| Formula | Theory | Shortest bond from adsorbate Mo to surface Si [Å] | Shortest bond from adsorbate Mo to surface Mo [Å] | Shortest bond from adsorbate Br to surface Mo [Å] | Shortest bond from adsorbate O to surface Si [Å] | Shortest bond from adsorbate O to surface Mo [Å] | Longest Mo-Br bond length within the adsorbate [Å] |
|---|---|---|---|---|---|---|---|
| MoO2Br2 adsorbed on Mo/Si-terminated tetragonal MoSi2(110) | rev-vdW-DF2 | 2.42 | 2.84 | 2.66 | 1.75 | 2.02 | 2.77 |